We ran r2SCAN+rVV10 on the band of the scissor of OH2 bonded to La (one mode per cell) at the reacting site before the step La-O-H* + HfCl4 → La-O-HfCl3* + HCl (earlier: LaCp3 binds at O-H and loses Cp as CpH, then H2O replaces the grafted group's Cp with OH, releasing CpH (twice)) on α-cristobalite SiO2(101) with 4.9 single silanols per nm² (1.6 nm² cell) (remark: not checked against measurements; other bonds also changed, which the equation doesn't show) and found that its infrared intensity per cell for polarization perpendicular to the surface is 36 km/mol.